r2SCAN+rVV10 run on bare Ru(0001), Si atom (in Cl3Si; bonded to 3 Cl, and to 2 Ru of the surface) of reacted SiCl4 (split into Cl3Si (on Ru) and Cl (on Ru)), coverage 0.99 per nm² (remark: other products may be lower) finished: minimum Si–Cl bond length = 2.06 Å, max. Si-Cl bond distance = 2.18 Å, closest Si–Ru contact distance to the surface = 2.29 Å, longest Si–Ru(surf) bond length = 2.94 Å, height z (z = 0 at the top heavy atom of the adsorbate-free surface) = 2.2 Å
r2SCAN+rVV10 run on hydroxylated α-Al₂O₃(0001) (15.3 bridging OH/nm²), Si atom (in Cl5Si2; bonded to 3 Cl and Si) of the adsorbed product of the step O-H* + Si2Cl6 → O-Si(SiCl3)Cl2* + HCl (SiCl3 = trichlorosilyl), coverage 0.73 × 10¹⁴ cm⁻² (remark: the product may have lower forms) finished: minimum Si–Cl bond length = 2.05 Å, max. Si-Cl bond distance = 2.11 Å, Si-Si bond distance = 2.41 Å, height z (z = 0 at the top heavy atom of the adsorbate-free surface) = 2.9 Å
r2SCAN+rVV10 run on clean Rh(111), Si atom (bonded to 2 Cl, and to 3 Rh of the surface) of intact adsorbed SiCl2, coverage 1.01 × 10¹⁴ cm⁻² (remark: at best metastable, as a reacted form is lower) finished: minimum Si–Cl bond length = 2.05 Å, max. Si-Cl bond distance = 2.18 Å, closest Si–Rh contact distance to the surface = 2.26 Å, longest Si–Rh(surf) bond length = 2.78 Å, height z (z = 0 at the top heavy atom of the adsorbate-free surface) = 1.8 Å
r2SCAN+rVV10 run on amorphous InGaZnO4 with 6.9 OH per nm², Si atom (in Cl5Si2; bonded to 3 Cl and Si) of reacted Si2Cl6 (split into Cl5Si2 (on O) and Cl (on Ga)), coverage 0.86 per nm² (remark: one small patch, and a learned potential made the glass; the surface is metastable, as it has a lower form; other products may be lower) finished: minimum Si–Cl bond length = 2.03 Å, max. Si-Cl bond distance = 2.06 Å, Si-Si bond distance = 2.36 Å, height z (z = 0 at the top heavy atom of the adsorbate-free surface) = 2.6 Å
r2SCAN+rVV10 run on clean Si(100)-p(2×2) with buckled dimers, Si atom (in Cl5Si2; bonded to 2 Cl and Si, and to Si of the surface) of reacted Si2Cl6 (split into Cl5Si2 (on Si) and Cl (on Si)), coverage 0.85 × 10¹⁴ cm⁻² (remark: other products may be lower) finished: minimum Si–Cl bond length = 2.05 Å, max. Si-Cl bond distance = 2.07 Å, Si-Si bond distance = 2.35 Å, Si–Si bond distance to the substrate surface = 2.33 Å, height z (z = 0 at the top heavy atom of the adsorbate-free surface) = 1.8 Å
r2SCAN+rVV10 run on clean RuAl(110), Si atom (in Cl2Si; bonded to 2 Cl, and to 2 Ru of the surface) of reacted Si2Cl6 (split into Cl3Si2 (on Ru) and 3 × Cl (on Al and Ru)), coverage 1.00 × 10¹⁴ cm⁻² (remark: other products may be lower) finished: minimum Si–Cl bond length = 2.09 Å, max. Si-Cl bond distance = 2.10 Å, closest Si–Ru contact distance to the surface = 2.32 Å, longest Si–Ru(surf) bond length = 2.37 Å, height z (z = 0 at the top heavy atom of the adsorbate-free surface) = 2.0 Å
r2SCAN+rVV10 run on hydroxylated m-HfO₂(1̄11) with terminal and bridging OH coverages of 2.3 and 2.3 nm⁻², Si atom (in Cl5Si2; bonded to 2 Cl and Si, and to 2 O of the surface) of the adsorbed product of the step O-H* + Si2Cl6 → O-Si(SiCl3)Cl2* + HCl (SiCl3 = trichlorosilyl), coverage 0.76 × 10¹⁴ cm⁻² (remark: the product may have lower forms) finished: minimum Si–Cl bond length = 2.22 Å, max. Si-Cl bond distance = 2.24 Å, Si-Si bond distance = 2.35 Å, closest Si–O contact distance to the surface = 1.64 Å, longest Si–O(surf) bond length = 1.76 Å, height z (z = 0 at the top heavy atom of the adsorbate-free surface) = 0.6 Å
r2SCAN+rVV10 run on clean Ir(111), Si atom (in Cl3Si; bonded to 3 Cl, and to Ir of the surface) of reacted SiCl4 (split into Cl3Si (on Ir) and Cl (on Ir)), coverage 0.98 × 10¹⁴ cm⁻² (remark: other products may be lower) finished: minimum Si–Cl bond length = 2.06 Å, max. Si-Cl bond distance = 2.18 Å, adsorbate–substrate bond distance d(Si–Ir) = 2.27 Å, height z (z = 0 at the top heavy atom of the adsorbate-free surface) = 2.3 Å